Simulation summary

Compound, Space group, Functional, Energy of mixing from BaSr2Pb3S6 and BaSr2Pb3Se6 in the C2/m structure [meV/atom]
Pb3Sr2BaSe4S2, C2, r2SCAN0, 7.148